First-principles data

Q: What does LAK on r2SCAN geometries give for Al-doped MgZnO2 (Pmc2₁), 12.5% Al_Mg, 2.6×10²¹ cm⁻³ (ordered alloy, periodic dopants in charge state q = 0, undoped lattice parameters from r2SCAN, w/o SOC) (remark: not checked against measurements)?
A: The number of free electrons per dopant atom is 1.

Q: What does LAK on r2SCAN geometries give for GaSb:Se (F-43m, [Se] = 1.1×10²¹ cm⁻³, 6.25% of the Sb sublattice) (ordered doping with neutral centers, lattice parameters constrained to undoped r2SCAN+rVV10 values, excluding spin-orbit coupling) (remark: not checked against measurements)?
A: The number of free electrons per dopant atom is 1.

Q: What does r2SCAN on r2SCAN+rVV10 geometries give for chlorine-doped 2H-MoSe2 (P63/mmc) at a doping concentration of 2.0×10²¹ cm⁻³ (6.25% of Se sites) (3D bulk layered phase, charge-neutral ordered dopants, undoped r2SCAN+rVV10 cell, 3m dopant site, no spin-orbit) (remark: not checked against measurements; another form is close in energy, and other methods may prefer it; one dopant per cell can't show mixed charge states)?
A: The number of free electrons per dopant atom is 1.

Task: estimate the LAK on r2SCAN geometries result for Al_Zn-doped MgZnO2 (Pmc2_1, 3.12% of Zn sites, 6.6×10^20 cm^-3) (ordered alloy, periodic dopants in charge state q = 0, undoped lattice parameters from r2SCAN, w/o SOC) (remark: not checked against measurements).
Answer: number of free electrons per dopant atom 1

Q: What does TASK on r2SCAN geometries give for Ce-doped MgZnO2 (Pmc2₁), 6.25% Ce_Mg, 1.3×10²¹ cm⁻³ (ordered alloy, periodic dopants in charge state q = 0, undoped lattice parameters from r2SCAN, w/o SOC) (remark: not checked against measurements; one dopant per cell can't show mixed charge states)?
A: The number of free electrons per dopant atom is 1.

Task: estimate the TASK on r2SCAN geometries result for Zn2SnO4 (P4122) with Ta on 6.25% of the Sn sites (7.7×10²⁰ cm⁻³) (periodic array of neutral dopants, at the undoped r2SCAN lattice, no spin-orbit coupling) (remark: not checked against measurements).
Answer: number of free electrons per dopant atom 1

Q: What does HSE06 on r2SCAN geometries give for diamond (space group Fd-3m) doped with 0.781 at.% substitutional arsenic on carbon sites (1.4×10²¹ atoms/cm³) (neutral dopants arranged periodically, fixed undoped r2SCAN cell, without spin-orbit interaction) (remark: not checked against measurements)?
A: The number of free electrons per dopant atom is 1 and the theoretical undoped host band gap is 5.295 eV.

Q: What does TASK on r2SCAN geometries give for heavily doped CdTe (F-43m) with 6.25% substitution of Te by Br ([Br] = 9.0×10²⁰ cm⁻³) (ordered doping with neutral centers, lattice parameters constrained to undoped r2SCAN+rVV10 values, excluding spin-orbit coupling) (remark: not checked against measurements)?
A: The number of free electrons per dopant atom is 1.

Q: What does LAK on r2SCAN geometries give for rhombohedral InGaZnO4 (R3m) with As substituting for 11.1% of the Zn (1.4×10²¹ dopants per cm³) (layer-segregated Ga–Zn crystal, periodic neutral dopants, host r2SCAN lattice, Wyckoff site symmetry 1, SOC off) (remark: not checked against measurements; another form is close in energy, and other methods may prefer it; one dopant per cell can't show mixed charge states)?
A: The number of free electrons per dopant atom is 1.

Task: estimate the LAK on r2SCAN geometries result for R3m-structured InGaZnO4 with 4.9×10²⁰ Ge atoms per cubic centimeter in place of 4% of its In atoms (layered Ga/Zn ordering, periodically repeated neutral impurities, r2SCAN lattice of the pure host crystal, spin-orbit coupling not included) (remark: not checked against measurements).
Answer: number of free electrons per dopant atom 1

Q: What does TASK on r2SCAN geometries give for F-doped MgZnO2 (Pmc2₁), 6.25% F_O, 2.6×10²¹ cm⁻³ (ordered alloy, periodic array of neutral dopants, site beside 2 Mg and 2 Zn, at the undoped r2SCAN lattice, site symmetry m, no spin-orbit coupling) (remark: not checked against measurements; another form is close in energy, and other methods may prefer it)?
A: The number of free electrons per dopant atom is 1.

Q: What does r2SCAN meta-GGA give for hexagonal ZnO (P63mc) with P substituting for 2.78% of the Zn atoms (1.2×10²¹ cm⁻³) (q = 0 dopants in a periodic supercell, undoped-host r2SCAN lattice parameters, site symmetry Cs, scalar-relativistic) (remark: not checked against measurements; another form is close in energy, and other methods may prefer it; one dopant per cell can't show mixed charge states)?
A: The number of free electrons per dopant atom is 1.